Calculated properties

r²SCAN+rVV10 run on TaNbPo6 (Amm2) finished: cell volume per atom = 29.4 Å^3/atom
DFT (r2SCAN) run on BiIn4Lu3Se2Te6 (R-3m) finished: cell volume per atom = 32.4 Å^3/atom
optB86b-vdW run on Bi3NaS4 (C2/m) finished: cell volume per atom = 24.6 Å^3/atom
HSEsol run on Au3GdO6 (C2/c) finished: cell volume per atom = 13.4 Å^3/atom
DFT (r2SCAN) run on YGe2 (Cmcm) finished: cell volume per atom = 21.5 Å^3/atom
DFT (r2SCAN) run on Al2Au2Nd (P4/nmm) finished: cell volume per atom = 20.1 Å^3/atom
DFT (r2SCAN) run on InO4W (Pnma), nonmagnetic calculation finished: cell volume per atom = 16.7 Å^3/atom
HSEsol run on InGaO2 (Ima2) finished: cell volume per atom = 14.3 Å^3/atom